Computed values

- VSnMg2O6 (space group P1): r2SCAN+U elastic constant (C24) -1.1 GPa, elastic constant (C25) 6.3 GPa, elastic constant (C26) 0.1 GPa, elastic constant (C34) 1.6 GPa, elastic constant (C35) -4.0 GPa, elastic constant (C36) 3.1 GPa
- Mn2Cr3V (space group Cm): r2SCAN elastic constant (C44) 64.0 GPa, elastic constant (C55) 89.9 GPa, elastic constant (C66) 90.8 GPa, elastic constant (C15) 1.3 GPa, elastic constant (C25) 0.1 GPa, elastic constant (C35) 0.3 GPa
- Ni2LaAsN (space group Cmcm): r2SCAN elastic constant (C11) 246 GPa, elastic constant (C12) 97.3 GPa, elastic constant (C13) 121 GPa, elastic constant (C22) 251 GPa, elastic constant (C23) 74.0 GPa, elastic constant (C33) 256 GPa
- CrCuSrS3 (space group P21/m): r2SCAN elastic constant (C46) -1.2 GPa
- InGa3N4 (space group Cm): r2SCAN elastic constant (C46) -5.2 GPa
- Sr2Co3O8 (space group P-1): r2SCAN+U elastic constant (C44) 25.1 GPa, elastic constant (C55) 66.0 GPa, elastic constant (C66) 63.8 GPa, elastic constant (C14) -2.9 GPa, elastic constant (C15) -5.9 GPa, elastic constant (C16) -5.1 GPa
- Zr4Rh3Pd (space group Pm): r2SCAN elastic constant (C44) 62.3 GPa, elastic constant (C55) 35.4 GPa, elastic constant (C66) 47.3 GPa, elastic constant (C15) 2.8 GPa, elastic constant (C25) 1.4 GPa, elastic constant (C35) -1.2 GPa
- Mg6Bi2N (space group Fm-3m): r2SCAN elastic constant (C11) 60.1 GPa, elastic constant (C12) 48.9 GPa, elastic constant (C44) 5.7 GPa
- AgMnO4 (space group P21/c): r2SCAN elastic constant (C11) 46.3 GPa, elastic constant (C12) 27.9 GPa, elastic constant (C13) 33.0 GPa, elastic constant (C22) 46.0 GPa, elastic constant (C23) 25.3 GPa, elastic constant (C33) 67.7 GPa
- RuPtO4 (space group Cmmm): r2SCAN elastic constant (C44) 94.8 GPa, elastic constant (C55) 128 GPa, elastic constant (C66) 21.9 GPa
- Ga2PdCaSi (space group Cmcm): r2SCAN elastic constant (C44) 28.3 GPa, elastic constant (C55) 62.5 GPa, elastic constant (C66) 36.9 GPa
- MnLa6Sb2 (space group P-62m): r2SCAN+rVV10 elastic constant (C11) 69.6 GPa, elastic constant (C12) 26.3 GPa, elastic constant (C13) 31.0 GPa, elastic constant (C33) 64.5 GPa, elastic constant (C44) 27.9 GPa
- Au3PtCa4 (space group Pmm2): r2SCAN elastic constant (C44) 29.4 GPa, elastic constant (C55) 20.1 GPa, elastic constant (C66) 30.9 GPa
- Bi2ZnSe4 (space group C2/m): r2SCAN+rVV10 elastic constant (C46) -3.9 GPa
- ordered YCu2Ga0.5Al1.5 (space group P-4m2): r2SCAN elastic constant (C11) 167 GPa, elastic constant (C12) 52.4 GPa, elastic constant (C13) 82.6 GPa, elastic constant (C33) 145 GPa, elastic constant (C44) 40.1 GPa, elastic constant (C66) 43.8 GPa
- ordered Ga0.25Al1.75O3 (space group R-3): r2SCAN elastic constant (C11) 487 GPa, elastic constant (C12) 167 GPa, elastic constant (C13) 123 GPa, elastic constant (C33) 485 GPa, elastic constant (C44) 139 GPa, elastic constant (C14) -21.7 GPa